{"formula": "ordered Al0.5In0.5N", "sg": "No. 123", "xc": "RPA@r2SCAN", "formation energy referenced to the Fm-3m phases of InN and AlN [meV atom⁻¹]": 285.3}